- bare (0001) face of ruthenium, RuO4 adsorbed on a full inhibitor layer of trichloro(propyl)silane (bound by Si(nPr)Cl3 → SiC3H7Cl* + 2 Cl*; 1.3 per nm²), simulation cell cross-section 1.57 nm²: optB88-vdW//r²SCAN+rVV10 (remark: not checked against measurements) molecular adsorption energy (negative if bound) -4.16 eV
- bare TiN(100), (benzene)(1,3-cyclohexadiene)ruthenium adsorbed on a full inhibitor layer of aniline (bound by aniline → C6H6N* + ½ H2; 4.5 per nm²), 1.78 nm² cell: rev-vdW-DF2//r²SCAN+rVV10 (remark: not checked against measurements) molecular adsorption energy (negative if bound) -0.50 eV
- bare (110) face of tungsten, NH3 adsorbed on a full inhibitor layer of bis(dimethylamino)dimethylsilane (bound by SiMe2(NMe2)2 → SiC4H12N* + C2H6N*; 1.3 per nm²), simulation cell cross-section 1.48 nm²: rev-vdW-DF2//r²SCAN+rVV10 (remark: r2SCAN+rVV10 missed its lab check on layers' densities and losses) molecular adsorption energy (negative if bound) -0.42 eV
- amorphous Al2O3 with 7.2 OH per nm², MoO2Cl2 adsorbed on a full inhibitor layer of ethanol (bound by EtOH + OH* → C2H5O* + H2O; 5.4 per nm²), less one molecule per cell,, 1.11 nm² cell: rev-vdW-DF2//r²SCAN+rVV10 (remark: not checked against measurements; one patch of a glass that a learned potential made; the slab has a lower form) molecular adsorption energy (negative if bound) -0.82 eV
- amorphous SiO2 with 4.1 OH per nm², (1-ethyl-1,4-cyclohexadiene)(ethylbenzene)ruthenium adsorbed on a full inhibitor layer of butylphosphonic acid (bound by BuPO3H2 + OH* → PC4H10O3* + H2O; 3.4 per nm²), less one molecule per cell,, 1.45 nm² cell: r²SCAN+rVV10 (remark: not checked against measurements; one patch of a glass that a learned potential made; the slab has a lower form) molecular adsorption energy (negative if bound) -0.94 eV
- a-Si₃N₄ surface bearing 4.3 NH₂ groups and 4.3 NH groups per nm², (cyclopentadienyl)tris(dimethylamido)hafnium adsorbed on a full inhibitor layer of acetic acid (bound by AcOH + NH2* → C2H3O2* + NH3; 4.3 per nm²), less one molecule per cell,, simulation cell cross-section 1.16 nm²: r²SCAN+rVV10 (remark: not checked against measurements; one patch of a glass that a learned potential made; the slab has a lower form) molecular adsorption energy (negative if bound) -0.94 eV
- H-capped silicon (100)-(2×1) surface, one H on each atom of the dimers, Mo(CO)6 adsorbed, simulation cell cross-section 1.18 nm²: HSE06-D3(BJ)//r²SCAN+rVV10 (remark: not checked against measurements) molecular adsorption energy (negative if bound) -0.55 eV
- bare (111) face of copper, RuO4 adsorbed on a full inhibitor layer of pyrrole (bound by pyrrole → C4H4N* + ½ H2; 4.0 per nm²), less one molecule per cell,, simulation cell cross-section 1.48 nm²: rev-vdW-DF2//r²SCAN+rVV10 (remark: not checked against measurements) molecular adsorption energy (negative if bound) -2.56 eV
- bare (110) face of molybdenum, MoCl5 adsorbed on a full inhibitor layer of trichloro(propyl)silane (bound by Si(nPr)Cl3 → SiC3H7* + 3 Cl*; 2.0 per nm²), simulation cell cross-section 1.54 nm²: rev-vdW-DF2//r²SCAN+rVV10 (remark: not checked against measurements; the inhibitors move aside, over an unknown barrier) molecular adsorption energy (negative if bound) -1.73 eV
- hydroxylated monoclinic ZrO2(-111), with 4.5 bridging OH per nm², HfCl4 adsorbed on a full inhibitor layer of butylphosphonic acid (bound by BuPO3H2 + OH* → PC4H10O3* + H2O; 4.5 per nm²), less one molecule per cell,, 1.33 nm² cell: ωB97M-V//r²SCAN+rVV10 (remark: not checked against measurements; a better pose may have been missed; includes a rearrangement of the surface; the reference layer relaxed to a lower form) molecular adsorption energy (negative if bound) -0.52 eV
- bare TiSi₂(001) in the C54 phase, HfCl4 adsorbed on a full inhibitor layer of (dimethylamino)trimethylsilane (bound by SiMe3(NMe2) → SiC3H9* + C2H6N*; 1.3 per nm²), simulation cell cross-section 1.57 nm²: optB88-vdW//r²SCAN+rVV10 (remark: not checked against measurements; it binds more strongly between the inhibitors; the slab has a lower form) molecular adsorption energy (negative if bound) -0.68 eV
- non-crystalline HfO₂ with 6.7 surface OH groups per square nanometer, 1,3-dimethylimidazol-2-ylidene adsorbed, simulation cell cross-section 1.19 nm²: ωB97M-V//r²SCAN+rVV10 (remark: not checked against measurements; one patch of a glass that a learned potential made) molecular adsorption energy (negative if bound) -1.78 eV
- bare Pt(111), MoO2Cl2 adsorbed on a full inhibitor layer of butanethiol (bound by BuSH → C4H9S* + ½ H2; 5.4 per nm²), 1.67 nm² cell: rev-vdW-DF2//r²SCAN+rVV10 (remark: not checked against measurements) molecular adsorption energy (negative if bound) -0.51 eV
- 2×1 reconstruction of the Si₀.₅Ge₀.₅ (100) surface terminated with one chlorine per dimerized atom, B2H6 adsorbed, simulation cell cross-section 1.22 nm²: r²SCAN+rVV10 (remark: not checked against measurements; one random arrangement of the alloy) molecular adsorption energy (negative if bound) -0.19 eV
- non-crystalline TiO₂ with 4.1 surface OH groups per square nanometer, HfI4 adsorbed, simulation cell cross-section 1.46 nm²: ωB97M-V//r²SCAN+rVV10 (remark: not checked against measurements; one patch of a glass that a learned potential made) molecular adsorption energy (negative if bound) -2.44 eV